First-principles data

- amorphous Zr50Pt35P15: DFT (r2SCAN) (remark: a learned potential made the glass; this method failed its lab check) total thermal conductivity (100 K) 1.43 W/(m K), total thermal conductivity (150 K) 2.02 W/(m K), total thermal conductivity (200 K) 2.59 W/(m K), total thermal conductivity (250 K) 3.16 W/(m K), total thermal conductivity (400 K) 4.86 W/(m K), total thermal conductivity (500 K) 6.01 W/(m K)
- amorphous Ta40Ti36Si24: DFT (r2SCAN) (remark: a learned potential made the glass; this method failed its lab check) total thermal conductivity (600 K) 8.09 W/(m K)
- amorphous Ca68Zr20B7P5: DFT (r2SCAN) (remark: a learned potential made the glass; the alloy has partly unmixed; this method failed its lab check) total thermal conductivity (600 K) 10.3 W/(m K)
- amorphous Ni56Si23Mo21: DFT (r2SCAN) (remark: a learned potential made the glass; this method failed its lab check) total thermal conductivity (100 K) 2.07 W/(m K), total thermal conductivity (150 K) 2.96 W/(m K), total thermal conductivity (200 K) 3.80 W/(m K), total thermal conductivity (250 K) 4.61 W/(m K), total thermal conductivity (400 K) 7.04 W/(m K), total thermal conductivity (500 K) 8.67 W/(m K)
- amorphous Cu63N16Ti14Ni7: DFT (r2SCAN) (remark: a learned potential made the glass; the alloy has partly unmixed; some cells are partly ordered; this method failed its lab check) total thermal conductivity (100 K) 2.47 W/(m K), total thermal conductivity (150 K) 3.54 W/(m K), total thermal conductivity (200 K) 4.54 W/(m K), total thermal conductivity (250 K) 5.51 W/(m K), total thermal conductivity (400 K) 8.34 W/(m K), total thermal conductivity (500 K) 10.2 W/(m K)
- amorphous Ta51Ti49: DFT (r2SCAN) (remark: a learned potential made the glass; some cells are partly ordered; this method failed its lab check) total thermal conductivity (100 K) 2.02 W/(m K), total thermal conductivity (150 K) 2.88 W/(m K), total thermal conductivity (200 K) 3.72 W/(m K), total thermal conductivity (250 K) 4.56 W/(m K), total thermal conductivity (400 K) 7.08 W/(m K), total thermal conductivity (500 K) 8.80 W/(m K)
- amorphous Zr69Ca19B7P5: DFT (r2SCAN) (remark: a learned potential made the glass; the alloy has partly unmixed; this method failed its lab check) total thermal conductivity (100 K) 1.56 W/(m K), total thermal conductivity (150 K) 2.18 W/(m K), total thermal conductivity (200 K) 2.78 W/(m K), total thermal conductivity (250 K) 3.37 W/(m K), total thermal conductivity (400 K) 5.18 W/(m K), total thermal conductivity (500 K) 6.41 W/(m K)
- amorphous Cu71Zr29: DFT (r2SCAN) (remark: a learned potential made the glass; this method failed its lab check) total thermal conductivity (600 K) 9.98 W/(m K)
- amorphous W51Ti49: DFT (r2SCAN) (remark: a learned potential made the glass; some cells are partly ordered; this method failed its lab check) total thermal conductivity (600 K) 10.4 W/(m K)
- amorphous W80Cu15P5: DFT (r2SCAN) (remark: a learned potential made the glass; this method failed its lab check) total thermal conductivity (100 K) 2.10 W/(m K), total thermal conductivity (150 K) 2.98 W/(m K), total thermal conductivity (200 K) 3.83 W/(m K), total thermal conductivity (250 K) 4.66 W/(m K), total thermal conductivity (400 K) 7.15 W/(m K), total thermal conductivity (500 K) 8.83 W/(m K)
- amorphous Mg70Cu21Au9: DFT (r2SCAN) (remark: a learned potential made the glass; this method failed its lab check) total thermal conductivity (600 K) 22.8 W/(m K)
- amorphous Ni54Ti27Zr19: DFT (r2SCAN) (remark: a learned potential made the glass; this method failed its lab check) total thermal conductivity (600 K) 8.80 W/(m K)
- amorphous Ni60Hf31Ta9: DFT (r2SCAN) (remark: a learned potential made the glass; some cells are partly ordered; this method failed its lab check) total thermal conductivity (600 K) 8.97 W/(m K)
- amorphous B40Mo34W16Si10: DFT (r2SCAN) (remark: a learned potential made the glass; this method failed its lab check) total thermal conductivity (100 K) 1.82 W/(m K), total thermal conductivity (150 K) 2.58 W/(m K), total thermal conductivity (200 K) 3.31 W/(m K), total thermal conductivity (250 K) 4.04 W/(m K), total thermal conductivity (400 K) 6.25 W/(m K), total thermal conductivity (500 K) 7.77 W/(m K)
- amorphous Mg40B21Ti21Zr18: DFT (r2SCAN) (remark: a learned potential made the glass; the alloy has partly unmixed; this method failed its lab check) total thermal conductivity (600 K) 8.14 W/(m K)
- amorphous W68Zr32: DFT (r2SCAN) (remark: a learned potential made the glass; this method failed its lab check) total thermal conductivity (100 K) 2.02 W/(m K), total thermal conductivity (150 K) 2.87 W/(m K), total thermal conductivity (200 K) 3.70 W/(m K), total thermal conductivity (250 K) 4.53 W/(m K), total thermal conductivity (400 K) 7.08 W/(m K), total thermal conductivity (500 K) 8.84 W/(m K)
- amorphous Zr56P25Ir14Si5: DFT (r2SCAN) (remark: a learned potential made the glass; this method failed its lab check) total thermal conductivity (100 K) 1.39 W/(m K), total thermal conductivity (150 K) 1.97 W/(m K), total thermal conductivity (200 K) 2.53 W/(m K), total thermal conductivity (250 K) 3.08 W/(m K), total thermal conductivity (400 K) 4.75 W/(m K), total thermal conductivity (500 K) 5.89 W/(m K)
- amorphous Ni50B35W15: DFT (r2SCAN) (remark: a learned potential made the glass; this method failed its lab check) total thermal conductivity (600 K) 9.29 W/(m K)
- amorphous Ti40Al35C25: DFT (r2SCAN) (remark: a learned potential made the glass; this method failed its lab check) total thermal conductivity (600 K) 7.59 W/(m K)
- amorphous Ge30Mo70: DFT (r2SCAN) (remark: a learned potential made the glass; some cells are partly ordered; this method failed its lab check) total thermal conductivity (100 K) 2.15 W/(m K), total thermal conductivity (150 K) 3.04 W/(m K), total thermal conductivity (200 K) 3.87 W/(m K), total thermal conductivity (250 K) 4.67 W/(m K), total thermal conductivity (400 K) 7.04 W/(m K), total thermal conductivity (500 K) 8.67 W/(m K)
- amorphous W64Ta24Cu12: DFT (r2SCAN) (remark: a learned potential made the glass; this method failed its lab check) total thermal conductivity (600 K) 10.7 W/(m K)
- amorphous Zr50Mo38N12: DFT (r2SCAN) (remark: a learned potential made the glass; some cells are partly ordered; this method failed its lab check) total thermal conductivity (100 K) 2.03 W/(m K), total thermal conductivity (150 K) 2.89 W/(m K), total thermal conductivity (200 K) 3.70 W/(m K), total thermal conductivity (250 K) 4.50 W/(m K), total thermal conductivity (400 K) 6.89 W/(m K), total thermal conductivity (500 K) 8.51 W/(m K)
- amorphous Mo64Nb36: DFT (r2SCAN) (remark: a learned potential made the glass; this method failed its lab check) total thermal conductivity (600 K) 15.3 W/(m K)
- amorphous W72Ti28: DFT (r2SCAN) (remark: a learned potential made the glass; some cells are partly ordered; this method failed its lab check) total thermal conductivity (100 K) 2.12 W/(m K), total thermal conductivity (150 K) 3.02 W/(m K), total thermal conductivity (200 K) 3.88 W/(m K), total thermal conductivity (250 K) 4.73 W/(m K), total thermal conductivity (400 K) 7.29 W/(m K), total thermal conductivity (500 K) 9.01 W/(m K)